DFT results

We ran HISS on an O vacancy with added F near the interface of SiO2 on Si0.75Ge0.25(001) strained to Si (z = 1.8 Å into amorphous SiO2, with z = 0 at interface 1) (remark: one site in one model; shallow levels aren't counted; its depth differs with its charge) and found that its stable charge with the Fermi level at the VBM of Si0.75Ge0.25 is 1 e and its stable charge with the Fermi level at the CBM of Si0.75Ge0.25 is -1 e.